Computed values

r2SCAN (VASP) run on Si (Fd-3m), Se on Si's site at the extrinsic stacking fault on (111), charge 0, relative to its site in the bulk (remark: not checked against measurements) finished: site energy (1.2 Å from the fault's middle, in cubic stacking) = -0.078 eV, site energy (2.0 Å from the fault's middle, in hexagonal stacking) = 0.060 eV, site energy (4.3 Å from the fault's middle, in hexagonal stacking) = 0.045 eV, site energy (5.1 Å from the fault's middle, in cubic stacking) = -0.109 eV, site energy (13.8 Å from the fault's middle, in cubic stacking) = 0.007 eV
B3LYP-D4/C-PCM run on the first transition state in the aqueous cleavage of the B-O bond of B(OH)2-OSi(OH)3 (a cluster model of borosilicate glass) by H2O2 (keeping its O-O bond), 3 further explicit waters, etchant at 1 mol/L, associative path; at this point: B-O forms and H transfer finished: B-O distance (bond to the leaving group) = 1.437 Å, magnitude of the imaginary frequency = 500 cm-1, B-O distance (forming bond) = 1.622 Å, angle between the forming bond and the bond to the leaving group = 108 degrees
ωB97M-V/C-PCM//B3LYP-D4 run on the aqueous cleavage of the Ti-N bond of Ti(OH)3-NHTi(OH)3 (a cluster model of the oxidised surface of a nitride of Ti) by H3PO4, 3 further explicit waters, etchant at 1 mol/L, a path on which the metal first binds the new group (remark: this method missed its lab check; the change with temperature is unreliable; the metal has fewer neighbors than in many solids, so may react far more easily than its film; the metal may hold too few waters; ωB97M-V's barriers on metals are below measured ones; forms with a further bridge, which can be much lower, were left out) finished: log10 of the Eyring rate per bond in s⁻¹ (80 °C, 1 mol/L of etchant) = 6.4, log10 of the Eyring rate per bond in s⁻¹ (160 °C, 1 mol/L of etchant) = 7.8
r2SCAN + Boltzmann transport (3- and 4-phonon scattering) run on w-InN, orientationally averaged (remark: only informally compared with measurements) finished: lattice thermal conductivity at 300 K (isotopically pure) = 119 W/(m K)
ωB97M-V//r2SCAN+rVV10 run on hexafluoroacetylacetone (enol) adsorbed on dried amorphous SiO2, with strained, exposed Si and 1.4 free OH per nm², coverage 0.69 per nm², reacted: split into C5HO2F6 (on Si) and H (on O), 1 O-H bond opened (remark: the same calculation in r2SCAN+rVV10 missed its lab check; one small patch, and a learned potential made the glass; the surface is metastable, as it has a lower form; other products may be lower) finished: reactive adsorption energy from the gas (negative if exothermic) = -2.71 eV
LC-ωPBE-D3(BJ)/SMD//B3LYP-D4 run on hydrolysis of the Al–O bond in the Al2O3 cluster model AlF2(H2O)-OAl(OH)2(H2O) by H2O in aqueous solution, hydrolysis in pure H₂O, 3 explicit waters in addition to the reactants (remark: this method missed its lab check; the change with temperature is unreliable; the metal has fewer neighbors than in many solids, so may react far more easily than its film; the metal may hold too few waters; ωB97M-V's barriers on metals are below measured ones; forms with a further bridge, which can be much lower, were left out) finished: log10 of the Eyring rate per bond in s⁻¹ (80 °C, in pure water) = 5.1, log10 of the Eyring rate per bond in s⁻¹ (160 °C, in pure water) = 6.4
r2SCAN on r2SCAN+rVV10 geometries run on non-crystalline ZrSiO4, one He atom, passing through a ring of 2 Zr, 3 Si and 5 O at one periodic cell's bottleneck, centred 1.96 Å from the nearest atom of the undisturbed structure, closest contact 2.18 Å between He of the gas and O of the glass (remark: the same calculation in r2SCAN+rVV10 missed its lab check on average over such films; a learned potential made the glass) finished: barrier to permeation (highest point of the easiest path through the glass, relative to the free gas) = 0.74 eV, barrier to diffusion (highest point of the easiest path through the glass, relative to the lowest site) = 0.69 eV
DD-PBE0 on HSE06 geometries run on HfO2 (Pca21), C on O's site, charge +3, spin 1/2, on the O site with 4 Hf at a mean 2.18 Å, about C1 symmetry, nucleus: Hf with 7 O at 2.02 to 2.28 Å, 3.21 Å from the atom with the most spin (remark: the electron may be partly the host's own; the isotropic part lacks core polarization) finished: isotropic ¹⁷⁷Hf hyperfine coupling a = 30.5 MHz, axial ¹⁷⁷Hf hyperfine coupling b (A∥ = a + 2b) = 1.93 MHz
B3LYP-D4/C-PCM run on the first transition state in the aqueous cleavage of the Si-Cl bond of SiCl(OH)2-Cl by water, 3 further explicit waters, in pure water, associative path; at this point: Si-O forms finished: Si-Cl distance (bond to the leaving group) = 2.145 Å, magnitude of the imaginary frequency = 152 cm-1, Si-O distance (forming bond) = 2.260 Å, angle between the forming bond and the bond to the leaving group = 176 degrees
r2SCAN+rVV10 run on sp²-bonded amorphous BN, reaction B-N + HF → B-F + H-N of one molecule with one B-N bond, mean of representative bonds, n = 3 (remark: this method missed its lab check on reaction energies; the glass is a bond-switching model; many such bonds gave no path; at some sites the attacked bond doesn't fully break) finished: reaction energy (from the free gas and the empty glass, negative if favourable) = -0.77 eV
r2SCAN+rVV10 run on one He atom on free-standing graphene with a divacancy whose 4 rim atoms are replaced by N finished: zero-point correction to the energy relative to the free gas (at the transition state for passing through) = 0.096 eV
LAK on r2SCAN geometries run on amorphous InGaZnO4 quenched at 3 K/ps, O atom (bonded to 3 In and 1 Ga; 3.98 Å from the defect) at an O vacancy (charge +2; the missing O was bonded to 3 In; nearest metals In at 1.9 Å, In at 2.3 Å, In at 2.3 Å, Ga at 3.0 Å and Ga at 3.5 Å) (remark: such values missed their lab check; a learned potential made the glass; the sign means little, as η is near 1) finished: quadrupole coupling C_Q of ¹⁷O = -1.82 MHz